First-principles data

AlGa2Y6Zn3 (space group Immm) by PBEsol => atomic volume 22.0 Å³/atom